Calculated properties

Crystal	Space group	Case	Theory	Remark	Result
ε-TaN	#189	Ru$_\text{Ta}$ (6-fold site), site fraction 1/18	r²SCAN	doubtful: the cells may differ in a second way, such as a distortion that only some of them made, so their differences needn't come from the stated change	mean dopant-site bond length (CN = 6) 2.293 angstrom
orthorhombic Ca$_2$SiS$_4$	#70	Ag$_\text{Ca}$, site fraction 1/8	r²SCAN	doubtful: the result may have an error that comes from the set-up or the analysis	mean dopant-site bond length (CN = 6) 2.815 angstrom
trigonal PtAgBi$_2$	#164	Si$_\text{Bi}$, site fraction 1/18	r²SCAN	-	mean dopant-site bond length (CN = 6) 2.563 angstrom; lattice volume change on a per-atom basis -1.863 %
orthorhombic Pb$_3$SnSSe$_3$	#25	P$_\text{Se}$ (site 2 of 3), site fraction 1/12	r²SCAN	-	mean dopant-site bond length (CN = 6) 2.915 angstrom
monoclinic MgPb$_2$Sn$_3$Te$_6$	#12	Bi$_\text{Sn}$ (site 2 of 2), 11.1% Bi doping	PBEsol	-	mean dopant-site bond length (CN = 6) 3.137 angstrom; lattice volume change on a per-atom basis 0.486 %
cation-ordered rock-salt Li$_3$NbO$_4$	-	As$_\text{O}$ (next to 5 Li and 1 Nb), site fraction 1/16	HSE06	-	mean dopant-site bond length (CN = 6) 2.511 angstrom; lattice volume change on a per-atom basis 12.47 %
orthorhombic Ag$_3$PSe$_4$	#31	Sn$_\text{Ag}$ (site 1 of 2), 8.33% Sn doping	r²SCAN	-	mean dopant-site bond length (CN = 6) 3.003 angstrom; lattice volume change on a per-atom basis 2.325 %
cubic ZrTi$_2$H$_4$	#227	Sn$_\text{Ti}$, site fraction 1/16	r²SCAN	-	mean dopant-site bond length (CN = 6) 2.885 angstrom; lattice volume change on a per-atom basis -0.112 %
trigonal TaNbMo$_2$P$_4$	#156	Cl$_\text{P}$ (site 3 of 8), 12.5% Cl doping	r²SCAN	-	mean dopant-site bond length (CN = 6) 2.909 angstrom; lattice volume change on a per-atom basis 6.648 %
monoclinic CaTiF$_5$	#15	Pb$_\text{Ti}$, 16.7% Pb doping	r²SCAN	-	mean dopant-site bond length (CN = 6) 2.443 angstrom; lattice volume change on a per-atom basis 1.474 %
hexagonal MoReSn$_2$S$_8$	#187	W$_\text{Mo}$, site fraction 1/4	r2SCAN+D3(BJ)	-	mean dopant-site bond length (CN = 6) 2.449 angstrom; lattice volume change on a per-atom basis -0.010 %
LiHFeAsO5	P-1	Pb substituting for Li, 1 in 4	r²SCAN	not the ground state	mean dopant-site bond length (CN = 6) 2.549 angstrom; lattice volume change on a per-atom basis 6.603 %
trigonal La$_3$Pt$_9$AlB$_2$	#164	Sr$_\text{La}$ (6-fold site), site fraction 1/6	r²SCAN	doubtful: the cell, or its vacuum, may be too small for this result	mean dopant-site bond length (CN = 6) 3.050 angstrom
InTe	Fm-3m	Sb substituting for In, 3.7% Sb	r²SCAN	doubtful: the k-mesh, or the interpolation on it, may be too coarse	mean dopant-site bond length (CN = 6) 3.102 angstrom; lattice volume change on a per-atom basis 0.827 %
pyrite-type PbO$_2$	-	Hf$_\text{Pb}$, site fraction 1/8	r²SCAN	doubtful	mean dopant-site bond length (CN = 6) 2.116 angstrom
TiGeO4	I41md	B substituting for Ge, 1 in 8	r²SCAN	doubtful: a label or description may not fit the structure that was computed	mean dopant-site bond length (CN = 6) 1.963 angstrom